Calculated properties

TaMoN [P4/nmm] was studied in SevenNet-0 (machine-learned potential) (remark: without LO-TO splitting), where its highest-frequency Γ mode without LO–TO splitting equals 519 cm⁻¹.
Ba₃In₄O₉ [R-3] was studied in DFT (PBEsol) (remark: without LO-TO splitting), where its highest-frequency Γ mode without LO–TO splitting equals 667 cm⁻¹.
Within PET-MAD-S 1.6+D3(BJ) (machine-learned potential), InAl₂P₂As [P3m1] (remark: without LO-TO splitting) is found to have a highest-frequency Γ mode without LO–TO splitting of 438 cm⁻¹.
Within r2SCAN+D3(BJ), HfSeTe [P3m1] (+3% isotropic strain within the (0001) plane) (remark: without LO-TO splitting) is found to have a highest-frequency Γ mode without LO–TO splitting of 191 cm⁻¹.